At the rev-vdW-DF2//r2SCAN+rVV10 level, tricarbonyl(trimethylenemethane)ruthenium adsorbed on a full inhibitor layer of trimethoxy(propyl)silane (bound by Si(nPr)(OMe)3 + H* → SiC5H13O2* + CH4O; 2.8 per nm²) on amorphous SiO$_{2}$ with 4.1 OH per 100 Å² of surface (1.45 nm² cell) (remark: not checked against measurements; one patch of a glass that a learned potential made; the slab has a lower form) shows a molecular adsorption energy (negative if bound) of -0.40 eV.